Mg3Sn3Se2Te4 (space group C2/m) by TM (remark: doubtful: it includes the strain energy of another functional's geometry) => formation energy per atom -0.63 eV per atom
La2Cu2S5 (space group P42/m) by MACE-MPA-0 (machine-learned potential) (remark: without LO-TO splitting) => ω_max(Γ) 312 cm⁻¹
La2Pt3Cd3 (space group Amm2) by LDA => DOS within ~0.2 eV of EF 0.587 states/eV per atom
Co5Ni (space group Cmmm), +0.8% uniaxial strain along [100] by PBEsol => V/N 10.4 Å^3/atom
Hf3TiSe5Te3 (space group P3m1), +2.4% uniaxial strain along [1-100], other dimensions held by HSE06+D3(BJ) => calculated electronic band gap 0.00 eV
Pt2NiAl3 (space group P-4m2), at 16 GPa by EAM (force field) => V/N 14.7 Å^3/atom
C11H15CuCl2N2O2 (space group P1), on the lattice of C11H15AuCl2N2O2 by TASK => calculated minimum vertical band gap 0.780 eV
SbPbF7 (space group P-1) by HISS => calculated electronic band gap 6.23 eV